Simulation summary

| crystal | symmetry | case | theory | remark | surface energy per unit area [J/m^2] | measured |
|---|---|---|---|---|---|---|
| PtSeTe | No. 156 | (11-20) face, 7.8 Å film | PET-OMat-S (machine-learned potential) | - | 0.79 | - |
| MgCu2O3 | Pmmn | (100) surface, 4.1 Å film | PW91 | doubtful: it includes the strain energy of another functional's geometry | 1.09 | - |
| NaLaOSe | R3m | (11-20) surface, 8.0 Å film | SevenNet-0+D3(BJ) (machine-learned potential) | - | 0.69 | - |
| cuprite (red copper oxide) | - | (111) face, 7.3 Å film | DFT (PBEsol) | - | 0.93 | - |
| polar orthorhombic zirconium(IV) oxide | - | (010) face, 15.3 Å film | r2SCAN meta-GGA | - | 1.93 | ZrO2 (monoclinic, P21/c): mean surface energy = 2.9 J/m² (surface enthalpy, hydrated surface, averaged over facets, calorimetry on nanoparticles) |
| anatase-type tin(IV) oxide | - | (001) face, 10.4 Å film | LAK | doubtful: it includes the strain energy of another functional's geometry | 1.74 | - |
| ScNbB2 | No. 31 | (100) face, 7.9 Å film | PET-MAD-S 1.6 (machine-learned potential) | - | 2.88 | - |
| nickel monohydride | No. 225 | (001) face, 9.2 Å film | DFT (PBEsol) | - | 1.57 | - |